Calculated properties

sodium actinium sulfide Na3AcS3 (R-3, #148) by HSE06 → calculated band gap 4.00 eV
RbKLiAlF6 (R-3m) by r²SCAN → distance to the next valence band 0.04 eV
strontium silver arsenide SrAg2As2 (I4/mmm, #139) by r²SCAN (remark: metallic, and in good metals electrons carry most of the heat) → bulk over shear modulus 4.28, longitudinal sound speed 3.59 km/s, transverse sound speed 1.52 km/s, mean sound speed 1.71 km/s, Debye temperature 181 K, minimum lattice thermal conductivity 0.47 W/(m K)
LaNiRhAsP (P4/nmm, #129) by r²SCAN → mean Bader basin volume (La) 19.6 Å³, mean Bader basin volume (Ni) 12.7 Å³, mean Bader basin volume (Rh) 16.9 Å³, mean Bader basin volume (As) 17.9 Å³, mean Bader basin volume (P) 16.9 Å³
V3Ir7 (C2/m) by r²SCAN → formation energy -0.52 eV per atom
Nb2VIr intermetallic (Ama2, #40) by r²SCAN → states at the Fermi level per eV per atom of its element (Nb 4d) 0.45, states at the Fermi level per eV per atom of its element (V 3d) 0.85, states at the Fermi level per eV per atom of its element (Ir 5d) 0.28
wurtzite CoO (P63mc) by GW (G0W0 from r²SCAN) → calculated band gap 1.05 eV
strontium gold silicide SrAu2Si2 (I4/mmm, #139) by r²SCAN → interband ε2 (0.5 eV) 14, interband ε2 (0.75 eV) 23, interband ε2 (1 eV) 19, interband ε2 (1.25 eV) 12, interband ε2 (1.5 eV) 11, interband ε2 (2 eV) 11
nickel platinum tin oxide NiPtSnO6 (P4_2nm, #102) by r²SCAN+U → plasma frequency 0.53 eV, rms Fermi velocity 0.90 ×10⁵ m/s, resistivity times mean free path 170 ×10⁻¹⁶ Ω m², lowest plasma frequency 0.19 eV, highest plasma frequency 0.64 eV, resistivity times mean free path along best axis 121 ×10⁻¹⁶ Ω m²
RbLi6OsO6 (R-3m) by r²SCAN → sizes of spin moments (with spin-orbit coupling, Os) 1.42 μB
YbGe(PO4)2 (C2/c, #15) by r²SCAN → formation energy -2.48 eV per atom
Li3Y2ScTe6 (C2/m) by r²SCAN+rVV10 → mean Bader basin volume (Li) 4.2 Å³, mean Bader basin volume (Y) 16.1 Å³, mean Bader basin volume (Sc) 12.0 Å³, mean Bader basin volume (Te) 45.6 Å³
hafnium titanium oxide HfTiO4 (I4_1/a, #88) by HSE06 → calculated band gap 4.97 eV [experimental value: HfTiO4 (orthorhombic, Pbcn): optical gap = 3.42 eV (film, annealed, indirect allowed transition, XPS Hf:Ti 0.38:0.62, optical absorption)]
Ta3VRu4 (Pmmm) by r²SCAN → formation energy -0.35 eV per atom
Y8CuAg2 intermetallic (Cm, #8) by r²SCAN → states at the Fermi level 0.80 per eV per atom
Rb2CoMnSe4 (Fddd) by r²SCAN+rVV10 → volume 28.5 Å³ per atom
nickel selenide Ni2Se3 (R-3c, #167) by r²SCAN → largest spin moment within a sphere 0.32 μB
Ir2PdZn8 (Cmmm) by r²SCAN → states at the Fermi level 0.38 per eV per atom
Cs2NpO2Se2 (C2/m, #12) by r²SCAN+rVV10 → electron mass (along b) 1.4 m_e, electron mass (along c) 7.7 m_e
potassium magnesium neptunium sulfide K3Mg2NpS6 (C2/m, #12) by r²SCAN → sizes of spin moments (with spin-orbit coupling, Np) 2.19 μB
Sc2AuAl3 intermetallic (Pmm2, #25) by r²SCAN → width of hyperbolic range 0.00 eV, mean interband ε2 from 800 to 2500 nm 32
SrMg2Sn2O7 (I4/mmm) by r²SCAN → hole mass (in the ab plane) 0.99 m_e
lanthanum nickel zinc silicide La2Ni4ZnSi3 (P-4m2, #115) by r²SCAN → unscreened plasma energy of free electrons 3.92 eV, least unscreened plasma energy over polarisations 2.89 eV, lowest plasmon 14.74 eV, plasmonic quality −ε1/ε2 at 633 nm 0.12, sunlight absorbed by an opaque piece 42 %, daylight through a 10 nm film 31 %
C15H13BrCl2N2O3 (P-1, #2) by r²SCAN+rVV10 shifted to the HSE06 gap → refractive index at long wavelengths 1.81, electronic permittivity 3.28, refractive index at 589 nm 1.86, birefringence at long wavelengths 0.417, birefringence at 589 nm 0.472, Abbe number 20